Calculated properties

Q: What does PBEsol give for delta-tungsten mononitride in P-6m2 (under biaxial strain of +2% in the (10-10) plane) (remark: without LO-TO splitting)?
A: The highest zone-center phonon is 452 cm⁻¹.

Task: estimate the Stillinger-Weber (force field) result for Hg5Se2Te3 in R3m (+1.5% [1-100] uniaxial strain) (remark: without LO-TO splitting).
Answer: highest zone-center phonon 205 cm⁻¹